Calculated properties

With r²SCAN, we obtain for the (001) surface of tetragonal BaAu$_3$Ga$_4$ (space group P4/mmm) a work function of 1.61 eV. With r²SCAN, we obtain for the (211) surface of β-brass (CuZn) a work function of 4.46 eV. Calculations on the (110) surface of cubic MgIrSn (space group F$\bar{4}$3m) with r²SCAN yield a work function of 4.14 eV. With PBEsol, we obtain for the (110) surface of tetragonal Ta$_2$Os$_5$GeB$_2$ (space group P4/mbm) a work function of 4.65 eV. Calculations on the (130) surface of orthorhombic ScHf$_2$N (space group C222$_1$) with r²SCAN yield a work function of 3.44 eV. With r²SCAN, we obtain for the (010) surface of orthorhombic ZrTi$_2$N$_3$ (space group Immm) a work function of 2.54 eV. Calculations on the (110) surface of monoclinic AgCu$_2$O$_4$ (space group P2$_1$/c) with r²SCAN yield a work function of 5.94 eV. With r²SCAN, we obtain for the (001) surface of orthorhombic Ag$_5$Ga$_6$O$_{12}$ (space group Pmmn) a work function of 6.01 eV.